Calculated properties

amorphous SiO2 film surface carrying 4.1 fluorine atoms per nm², ligand transfer F* + SiHCl(CH3)2 → H* + SiFCl(CH3)2, which hands H to a top Si atom (originally bonded to 3 O and 1 F), 1.45 nm² cell / transition-state theory on ωB97M-V//r²SCAN+rVV10 with a CCSD(T) cluster correction (remark: r2SCAN+rVV10 missed its lab check on barriers; one patch of a glass that a learned potential made; the surface is metastable, as it has a lower form) / log10 of the rate per vacant site in s⁻¹ for barrier crossing from the gas phase, 1 Torr and 150 °C: -19.2 / log10 of the rate per vacant site in s⁻¹ for barrier crossing from the gas phase, 1 Torr and 250 °C: -15.4 / log10 of the rate per vacant site in s⁻¹ for barrier crossing from the gas phase, 1 Torr and 350 °C: -12.9 / log10 k (k in s⁻¹) at 150 °C, starting from the adsorbed state: -12.5 / log10 k (k in s⁻¹) at 250 °C, starting from the adsorbed state: -7.9 / log10 k (k in s⁻¹) at 350 °C, starting from the adsorbed state: -4.7
(111)-oriented germanium in which every top surface atom carries one H atom, etch step Br2(g) → Br (on a further Ge) + Br (on the site's own Ge), with the surface's Ge-Ge and Ge-Ge (the named bond) parted, and Ge-H formed (the first reaction of Br2 near the Ge-Ge back bond of (*Ge)3GeH), 1.25 nm² cell / transition-state theory on rev-vdW-DF2//r²SCAN+rVV10 (remark: r2SCAN+rVV10 missed its lab check on barriers; a lower path may exist; another bond may react more easily) / base-10 logarithm of the reaction rate in s⁻¹ per unoccupied site, starting from the gaseous reactant at 1 Torr and 25 °C: -0.1 / base-10 logarithm of the reaction rate in s⁻¹ per unoccupied site, starting from the gaseous reactant at 1 Torr and 250 °C: 1.3 / base-10 logarithm of the reaction rate in s⁻¹ per unoccupied site, starting from the gaseous reactant at 1 Torr and 600 °C: 2.1 / log₁₀ of the surface reaction rate constant k (s⁻¹) from the adsorbed state at 25 °C: 2.9 / log₁₀ of the surface reaction rate constant k (s⁻¹) from the adsorbed state at 250 °C: 7.4 / log₁₀ of the surface reaction rate constant k (s⁻¹) from the adsorbed state at 600 °C: 9.9
β-Si3N4(0001) with a mixed termination of 6.0 OH nm⁻² and 6.0 NH nm⁻², etch step (*N)Si(OH)3 + H2O(g) → *NH + Si(OH)4(g) (H2O breaking the last Si-N back bond; once the site has reacted with 2 H2O), 1.50 nm² cell / transition-state theory on HSE06-D3(BJ)//r²SCAN+rVV10 with a CCSD(T) cluster correction (remark: r2SCAN+rVV10 missed its lab check on barriers; the reference surface relaxed to a lower form; the surface is metastable, as it has a lower form) / base-10 logarithm of the reaction rate in s⁻¹ per unoccupied site, starting from the gaseous reactant at 1 Torr and 25 °C: -23.2 / base-10 logarithm of the reaction rate in s⁻¹ per unoccupied site, starting from the gaseous reactant at 1 Torr and 250 °C: -12.6 / base-10 logarithm of the reaction rate in s⁻¹ per unoccupied site, starting from the gaseous reactant at 1 Torr and 600 °C: -6.9 / log₁₀ of the surface reaction rate constant k (s⁻¹) from the adsorbed state at 25 °C: -21.2 / log₁₀ of the surface reaction rate constant k (s⁻¹) from the adsorbed state at 250 °C: -6.9 / log₁₀ of the surface reaction rate constant k (s⁻¹) from the adsorbed state at 600 °C: 0.8
silicon (100) surface in the 2×1 reconstruction with one fluorine atom at each end of every dimer, etch step Br2(g) → Br (on a further Si) + Br (on a further Si), with the surface's Si-Si parted (the first reaction of Br2 near the Si-Si back bond of (*Si)SiF3; once the site has reacted with 2 F2), 1.18 nm² cell / transition-state theory on rev-vdW-DF2//r²SCAN+rVV10 (remark: r2SCAN+rVV10 missed its lab check on barriers; another bond may react more easily) / base-10 logarithm of the reaction rate in s⁻¹ per unoccupied site, starting from the gaseous reactant at 1 Torr and 25 °C: -2.0 / base-10 logarithm of the reaction rate in s⁻¹ per unoccupied site, starting from the gaseous reactant at 1 Torr and 250 °C: -0.4 / base-10 logarithm of the reaction rate in s⁻¹ per unoccupied site, starting from the gaseous reactant at 1 Torr and 600 °C: 0.7 / log₁₀ of the surface reaction rate constant k (s⁻¹) from the adsorbed state at 25 °C: 4.9 / log₁₀ of the surface reaction rate constant k (s⁻¹) from the adsorbed state at 250 °C: 7.9 / log₁₀ of the surface reaction rate constant k (s⁻¹) from the adsorbed state at 600 °C: 9.5